DFT results

RuNiMg2Ge2 (No. 72) was studied in r²SCAN, where its average Bader charge of Mg equals 1.59 e, its average Bader charge of Ni equals -0.47 e, its average Bader charge of Ru equals -0.94 e and its average Bader charge of Ge equals -0.88 e.
C2H5KN3O3PS2 (No. 2) was studied in r2SCAN+rVV10, where its average Bader charge of K equals 0.87 e, its average Bader charge of C equals 2.00 e, its average Bader charge of P equals 2.75 e, its average Bader charge of O equals -1.26 e, its average Bader charge of N equals -1.53 e and its average Bader charge of H equals 0.56 e.
Within r²SCAN, In3Au4Ag4 (No. 71) is found to have an average Bader charge of Ag of 0.04 e, an average Bader charge of Au of -0.58 e and an average Bader charge of In of 0.71 e.
YTiGe (P4/nmm) was studied in r²SCAN, where its average Bader charge of Y equals 1.52 e, its average Bader charge of Ti equals 0.76 e and its average Bader charge of Ge equals -2.28 e.
Within r²SCAN, PdFeZr4 (No. 124) is found to have an average Bader charge of Zr of 0.80 e, an average Bader charge of Fe of -1.66 e and an average Bader charge of Pd of -1.53 e.
Within r²SCAN, Ga2MgCa (No. 123) is found to have an average Bader charge of Ca of 1.30 e, an average Bader charge of Mg of 1.53 e and an average Bader charge of Ga of -1.41 e.
Within r²SCAN, AlLa3Ge2 (No. 62) is found to have an average Bader charge of La of 1.20 e, an average Bader charge of Al of 0.49 e and an average Bader charge of Ge of -2.05 e.
Within r²SCAN, Ni11Sc3Si4 (No. 194) is found to have an average Bader charge of Sc of 1.59 e, an average Bader charge of Ni of -0.47 e and an average Bader charge of Si of 0.09 e.
Sb2Se (P-3m1) was studied in r2SCAN+rVV10, where its average Bader charge of Sb equals 0.34 e and its average Bader charge of Se equals -0.68 e.
Within r2SCAN+rVV10, AgKRbSb (No. 11) is found to have an average Bader charge of Rb of 0.73 e, an average Bader charge of K of 0.74 e, an average Bader charge of Ag of -0.34 e and an average Bader charge of Sb of -1.13 e.
Within r²SCAN, Zr2SrN3 (No. 71) is found to have an average Bader charge of Sr of 1.42 e, an average Bader charge of Zr of 2.09 e and an average Bader charge of N of -1.87 e.
Zr6AgO (P-1) was studied in r²SCAN, where its average Bader charge of Zr equals 0.52 e, its average Bader charge of Ag equals -1.61 e and its average Bader charge of O equals -1.50 e.
Gd2GeCl2 (No. 164) was studied in r2SCAN+rVV10, where its average Bader charge of Gd equals 1.74 e, its average Bader charge of Ge equals -1.91 e and its average Bader charge of Cl equals -0.78 e.
Within r2SCAN+rVV10, C4HF3N2O (No. 14) is found to have an average Bader charge of C of 1.05 e, an average Bader charge of H of 0.55 e, an average Bader charge of O of -1.24 e, an average Bader charge of N of -0.77 e and an average Bader charge of F of -0.67 e.
Within r²SCAN, BaLa2FeS5 (I4/mcm) is found to have an average Bader charge of Ba of 1.53 e, an average Bader charge of La of 1.88 e, an average Bader charge of Fe of 1.04 e and an average Bader charge of S of -1.27 e.
Ga9Ag2Mg3 (No. 71) was studied in r²SCAN, where its average Bader charge of Mg equals 1.57 e, its average Bader charge of Ag equals -0.53 e and its average Bader charge of Ga equals -0.40 e.
AgBa6P2 (No. 162) was studied in r2SCAN+rVV10, where its average Bader charge of Ba equals 1.03 e, its average Bader charge of Ag equals -1.84 e and its average Bader charge of P equals -1.95 e.
Within r²SCAN, Ga2Zn6Ag (No. 71) is found to have an average Bader charge of Ag of -0.45 e, an average Bader charge of Zn of 0.13 e and an average Bader charge of Ga of -0.17 e.
WN (Pnma) was studied in r²SCAN, where its average Bader charge of W equals 1.56 e and its average Bader charge of N equals -1.56 e.
KAuS2O8 (No. 15) was studied in r²SCAN, where its average Bader charge of K equals 0.92 e, its average Bader charge of Au equals 1.33 e, its average Bader charge of S equals 4.01 e and its average Bader charge of O equals -1.28 e.
Within r²SCAN, Na2SrZn2S4 (C2/m) is found to have an average Bader charge of Na of 0.87 e, an average Bader charge of Sr of 1.51 e, an average Bader charge of Zn of 0.91 e and an average Bader charge of S of -1.27 e.
Ti5TaRu4 (P4/mmm) was studied in r²SCAN, where its average Bader charge of Ti equals 1.34 e, its average Bader charge of Ta equals -0.75 e and its average Bader charge of Ru equals -1.49 e.
Within r²SCAN, Ga2RuSc2 (No. 12) is found to have an average Bader charge of Sc of 1.51 e, an average Bader charge of Ru of -1.48 e and an average Bader charge of Ga of -0.77 e.
Rh5Mn4Mg (No. 123) was studied in r²SCAN, where its average Bader charge of Mg equals 1.58 e, its average Bader charge of Mn equals 0.82 e and its average Bader charge of Rh equals -0.97 e.
Within r2SCAN+U+rVV10, ZrMnBr6 (No. 163) is found to have an average Bader charge of Mn of 1.35 e, an average Bader charge of Zr of 2.28 e and an average Bader charge of Br of -0.61 e.
MgLi4N3H3 (No. 44) was studied in r²SCAN, where its average Bader charge of Li equals 0.87 e, its average Bader charge of Mg equals 1.68 e, its average Bader charge of N equals -1.96 e and its average Bader charge of H equals 0.25 e.
Within r2SCAN+U, CuLaCsF6 (No. 74) is found to have an average Bader charge of Cs of 0.93 e, an average Bader charge of La of 2.38 e, an average Bader charge of Cu of 1.42 e and an average Bader charge of F of -0.79 e.
Ag2Zn3Al2 (C2/m) was studied in r²SCAN, where its average Bader charge of Ag equals -0.42 e, its average Bader charge of Zn equals -0.29 e and its average Bader charge of Al equals 0.85 e.
Within r²SCAN, Ir2Ni2Co3 (No. 12) is found to have an average Bader charge of Co of 0.34 e, an average Bader charge of Ni of 0.13 e and an average Bader charge of Ir of -0.64 e.
GaMo4Se8 (F-43m) was studied in r²SCAN, where its average Bader charge of Ga equals 1.05 e, its average Bader charge of Mo equals 1.05 e and its average Bader charge of Se equals -0.66 e.
NiSc2As2 (No. 194) was studied in r²SCAN, where its average Bader charge of Sc equals 1.65 e, its average Bader charge of Ni equals -0.44 e and its average Bader charge of As equals -1.43 e.
YAlTe3 (Ama2) was studied in r2SCAN+rVV10, where its average Bader charge of Y equals 1.86 e, its average Bader charge of Al equals 1.97 e and its average Bader charge of Te equals -1.28 e.